Simulation summary

HISS+SOC predicts that NbPt2Cu in Pmmm has a calculated band gap of 0.00 eV.